First-principles data

| Compound | Space group | Case | Method | Remark | Result |
|---|---|---|---|---|---|
| Li1 N2 V1 | I-42d | - | PBEsol+DMFT | - | largest lasting moment of a d shell in the paramagnet 0.000 μB; largest instantaneous moment of a d shell 1.598 μB |
| Ti3In2 | - | (10-11) film, about 8 Å thick ({411} on the underlying cubic axes) | PBEsol+DMFT | - | largest lasting moment of a d shell in the paramagnet 0.603 μB; largest instantaneous moment of a d shell 1.758 μB; mass enhancement of the quasiparticles 1.454 |
| Gd1 Pd2 Si1 | Pnma | (100)-oriented surface, 3.7-Å-thick slab | PBEsol+DMFT | - | largest lasting moment of a d shell in the paramagnet 0.021 μB; largest instantaneous moment of a d shell 0.759 μB; mass enhancement of the quasiparticles 1.007 |
| Nb4MoGe3 | C2/c | neutral Ge-on-Mo antisite, 32-atom cell | PBEsol+DMFT | - | largest lasting moment of a d shell in the paramagnet 0.105 μB; largest instantaneous moment of a d shell 1.758 μB |
| Ge1 Ho1 Ti1 | P4/nmm | (001)-oriented surface, 7.6-Å-thick slab | PBEsol+DMFT | - | largest lasting moment of a d shell in the paramagnet 0.382 μB; largest instantaneous moment of a d shell 1.658 μB; mass enhancement of the quasiparticles 1.366 |
| Mg2 Nb2 O7 | C2/m | (110)-oriented surface, 10.4-Å-thick slab | PBEsol+DMFT | - | largest lasting moment of a d shell in the paramagnet 0.000 μB; largest instantaneous moment of a d shell 1.391 μB |
| ScCu2O4 | C2/c | Zr substituting for Sc, 1 in 4 | PBEsol+DMFT | - | largest lasting moment of a d shell in the paramagnet 0.503 μB; largest instantaneous moment of a d shell 0.883 μB |
| C1 Cr1 N1 Nb1 | P4/mmm | O<sub>N</sub> defect, 1 out of 8 | PBEsol+DMFT | - | largest lasting moment of a d shell in the paramagnet 2.843 μB; largest instantaneous moment of a d shell 3.174 μB |
| Fe1 Ir4 P3 Y2 | C222 | - | PBEsol+DMFT | - | largest lasting moment of a d shell in the paramagnet 2.194 μB; largest instantaneous moment of a d shell 2.505 μB |
| Pd2 Sc2 Sn1 | P4/mbm | (100)-oriented surface, 7.5-Å-thick slab | PBEsol+DMFT | - | largest lasting moment of a d shell in the paramagnet 0.016 μB; largest instantaneous moment of a d shell 0.762 μB; mass enhancement of the quasiparticles 1.004 |
| Co3 Ir2 | I4/mmm | - | PBEsol+DMFT | - | largest lasting moment of a d shell in the paramagnet 1.100 μB; largest instantaneous moment of a d shell 1.703 μB |
| Cu2 La1 O4 | I4<sub>1</sub>/a | - | PBEsol+DMFT | - | largest lasting moment of a d shell in the paramagnet 0.308 μB; largest instantaneous moment of a d shell 0.864 μB |
| Ba1 O6 Ru2 Sr1 | I-42m | (100)-oriented surface, 5.6-Å-thick slab | PBEsol+DMFT | - | largest lasting moment of a d shell in the paramagnet 1.381 μB; largest instantaneous moment of a d shell 1.987 μB |
| Co1 Cu2 S8 Ti3 | R-3m | As<sub>S</sub> defect (next to 1 Cu and 3 Ti), 1 out of 16 | PBEsol+DMFT | - | largest lasting moment of a d shell in the paramagnet 0.673 μB; largest instantaneous moment of a d shell 1.472 μB |
| Fe6 Ge2 Si1 | P-62m | - | PBEsol+DMFT | - | largest lasting moment of a d shell in the paramagnet 1.687 μB; largest instantaneous moment of a d shell 2.238 μB; mass enhancement of the quasiparticles 3.481 |
| Al4 Ge1 Mn4 Si3 | I4mm | - | PBEsol+DMFT | - | largest lasting moment of a d shell in the paramagnet 1.475 μB; largest instantaneous moment of a d shell 2.296 μB; mass enhancement of the quasiparticles 3.309 |
| Co2 Ta1 | Fd-3m | Mn<sub>Ta</sub> defect, doped with 25% manganese | PBEsol+DMFT | - | largest lasting moment of a d shell in the paramagnet 3.111 μB; largest instantaneous moment of a d shell 3.375 μB |
| Al3 Fe8 Sc1 | P3m1 | neutral V<sub>Al</sub> defect (next to 4 Al and 12 Fe), 36 atoms per supercell | PBEsol+DMFT | - | largest lasting moment of a d shell in the paramagnet 1.472 μB; largest instantaneous moment of a d shell 2.212 μB |
| Ir3Co5 | I4/mmm | Al substituting for Co (next to 8 Co and 4 Ir), 1 in 20 | PBEsol+DMFT | - | largest lasting moment of a d shell in the paramagnet 1.154 μB; largest instantaneous moment of a d shell 1.766 μB |
| Co1 Si1 Zr1 | P2<sub>1</sub>/m | (010)-oriented surface, 3.8-Å-thick slab | PBEsol+DMFT | - | largest lasting moment of a d shell in the paramagnet 0.237 μB; largest instantaneous moment of a d shell 1.438 μB; mass enhancement of the quasiparticles 1.218 |
| Mo3 Si2 W3 | R32 | - | PBEsol+DMFT | - | largest lasting moment of a d shell in the paramagnet 0.074 μB; largest instantaneous moment of a d shell 1.721 μB; mass enhancement of the quasiparticles 1.047 |
| Al2 Co1 Ti1 | R-3m | (11-20)-oriented surface, 5.5-Å-thick slab | PBEsol+DMFT | - | largest lasting moment of a d shell in the paramagnet 0.796 μB; largest instantaneous moment of a d shell 1.803 μB; mass enhancement of the quasiparticles 1.849 |
| Ga1 Mn2 Zn1 | Fm-3m | - | PBEsol+DMFT | - | largest lasting moment of a d shell in the paramagnet 3.113 μB; largest instantaneous moment of a d shell 3.346 μB |
| La2 Pt3 Si4 V1 | P-4m2 | Zn<sub>Si</sub> defect (site 2 of 3), 1 out of 16 | PBEsol+DMFT | - | largest lasting moment of a d shell in the paramagnet 1.582 μB; largest instantaneous moment of a d shell 2.420 μB |
| H2 Na2 Ni3 O10 P2 | P-1 | - | PBEsol+DMFT | - | largest lasting moment of a d shell in the paramagnet 1.876 μB; largest instantaneous moment of a d shell 1.909 μB |
| Cd2Mn3O8 | C2/m | - | PBEsol+DMFT | not the ground state | largest lasting moment of a d shell in the paramagnet 2.958 μB; largest instantaneous moment of a d shell 3.152 μB |
| Fe2 Ir1 | Cmcm | - | PBEsol+DMFT | not the ground state | largest lasting moment of a d shell in the paramagnet 0.633 μB; largest instantaneous moment of a d shell 1.976 μB; mass enhancement of the quasiparticles 1.654 |
| Cr1 F8 Sc2 | C2/m | - | PBEsol+DMFT | - | largest lasting moment of a d shell in the paramagnet 3.938 μB; largest instantaneous moment of a d shell 3.963 μB |
| B2 VRu | Pm-3m | - | PBEsol+DMFT | - | largest lasting moment of a d shell in the paramagnet 0.453 μB; largest instantaneous moment of a d shell 1.891 μB |
| TiW | Cmme | (010) surface, 4.5 Å film | PBEsol+DMFT | - | largest lasting moment of a d shell in the paramagnet 0.313 μB; largest instantaneous moment of a d shell 1.670 μB; mass enhancement of the quasiparticles 1.191 |
| Al2 Pd5 Pt1 | I4/mmm | - | PBEsol+DMFT | - | largest lasting moment of a d shell in the paramagnet 0.041 μB; largest instantaneous moment of a d shell 0.712 μB; mass enhancement of the quasiparticles 1.040 |
| Co1 Fe3 Mn1 | Cmmm | - | PBEsol+DMFT | - | largest lasting moment of a d shell in the paramagnet 2.112 μB; largest instantaneous moment of a d shell 2.506 μB |